[PBEsol] W in Im-3m, (110) surface, 17.9 Å film: D(E) averaged from about 0.2 eV below to about 0.2 eV above EF = 0.601 states/eV per atom
[PBE] Al2PtCo in P4/mmm, (110) surface, thickness t = 6.4 Å: D(E) averaged from about 0.2 eV below to about 0.2 eV above EF = 0.480 states/eV per atom, DOS spin polarization near EF = -3.28 %, max. atomic spin moment ms = 0.380 μ_B
[PBE] elemental iron in Fm-3m, (001) surface, thickness t = 18.7 Å (remark: doubtful): D(E) averaged from about 0.2 eV below to about 0.2 eV above EF = 1.800 states/eV per atom
[PBE+D3(BJ)] MoNbS4 in C2/m, isolated sheet, 2-layer: D(E) averaged from about 0.2 eV below to about 0.2 eV above EF = 0.487 states/eV per atom
[PBEsol] Ni5Pd in C2/m, (100) surface, thickness t = 7.5 Å: D(E) averaged from about 0.2 eV below to about 0.2 eV above EF = 1.711 states/eV per atom, DOS spin polarization near EF = -82.37 %, max. atomic spin moment ms = 0.811 μ_B
[LDA (VWN)] ReMoS4 in Pmmn, isolated sheet, 2-layer: D(E) averaged from about 0.2 eV below to about 0.2 eV above EF = 0.455 states/eV per atom
[PBEsol] PtLaGe in I41md: D(E) averaged from about 0.2 eV below to about 0.2 eV above EF = 0.627 states/eV per atom
[PBE+SOC] AlIr in R-3m, (11-20) surface, 5.6 Å film (remark: doubtful): D(E) averaged from about 0.2 eV below to about 0.2 eV above EF = 0.857 states/eV per atom